Q: What does r2SCAN meta-GGA give for Fe<sub>2</sub>Zn<sub>2</sub>OTe<sub>3</sub> (space group No. 17) (remark: doubtful: it relaxed to a cell whose proportions differ from the given one's by over 8%)?
A: The density of states within about 0.4 eV of the Fermi energy is 0.259 states/eV per atom and the highest spin moment of any atom is 3.248 μB.

Q: What does r2SCAN meta-GGA give for a FeCo<sub>5</sub>(10-10) slab (space group No. 189) (t<sub>film</sub> = 11.1 Å)?
A: The calculated VBM–CBM gap is 0.00 eV.

Q: What does AM05 give for a 2H-AgAlO<sub>2</sub>(10-10) slab (t<sub>film</sub> = 7.5 Å)?
A: The E<sub>vac</sub> − E<sub>CBM</sub> is 4.00 eV.

Q: What does DFT (PBEsol) give for a (001)-oriented film of Co<sub>2</sub>PtNi<sub>2</sub> (thickness ≈ 8 Å, indexed as {110} in the underlying tetragonal cell, Mn substituted for the outermost Co)?
A: The total magnetic moment per atom is 1.46 μB per atom.

Task: estimate the evGW0@PBEsol result for neutral bromine on the lanthanum site in La<sub>2</sub>GeBr<sub>2</sub> (space group No. 164) (supercell of 35 atoms).
Answer: calculated maximum gap around the Fermi energy 0.567 eV and calculated energy gap between occupied and unoccupied states 0.567 eV

Task: estimate the HSEsol result for Rh2O3(II)-type Ga<sub>2</sub>O<sub>3</sub>.
Answer: calculated VBM–CBM gap 4.25 eV
In the lab, Ga2O3 (β, monoclinic) shows a band gap of 4.6 eV (direct, approximate).

Task: estimate the r2SCAN meta-GGA result for a Mg<sub>4</sub>IrPdIn<sub>2</sub>(11-20) slab (space group No. 187) (t<sub>film</sub> = 4.6 Å).
Answer: density of states within about 0.2 eV of the Fermi energy 0.457 states/eV per atom

Q: What does DFT (PBEsol) give for Fe<sub>2</sub>PtNi (space group No. 139)?
A: The a-axis lattice constant is 3.633 Å and the unit cell dimension c is 7.347 Å.

Q: What does SG4 give for an YCoGe<sub>2</sub>(100) slab (space group No. 63) (t<sub>film</sub> = 4.1 Å)?
A: The density of states within about 0.2 eV of the Fermi energy is 0.691 states/eV per atom.

Q: What does r2SCAN meta-GGA give for BaSrCrNbO<sub>6</sub> (space group No. 216) (remark: not the ground state)?
A: The heat of formation is -3.10 eV per atom.

Task: estimate the r2SCAN meta-GGA result for a K<sub>3</sub>F<sub>2</sub>Br(100) slab (space group No. 71) (t<sub>film</sub> = 6.4 Å).
Answer: E<sub>surf</sub> 0.33 J/m^2

Q: What does PET-OMat-S (machine-learned potential) give for a Mn<sub>3</sub>Ge(311) slab (space group No. 221) (t<sub>film</sub> = 6.5 Å)?
A: The E<sub>surf</sub> is 2.07 J/m^2.